DFT results

a layer of atomic H on the ferromagnetic Ni(111) surface (θ_H = 10.5 atoms/nm²) was studied in r²SCAN+rVV10 on rescaled rev-vdW-DF2 geometries (remark: the same calculation in rev-vdW-DF2 missed its lab check on pure metals), where its mean adsorption energy per H atom (H taken from gaseous ½ H2, negative if exothermic) equals -0.61 eV. the Si-terminated ZrSi₂(021) surface covered by a layer of H atoms (axes c < a < b, 9.8 H atoms/nm²) was studied in RPBE on rescaled rev-vdW-DF2 geometries (remark: the same calculation in rev-vdW-DF2 missed its lab check on pure metals), where its mean adsorption energy per H atom (H taken from gaseous ½ H2, negative if exothermic) equals -0.06 eV.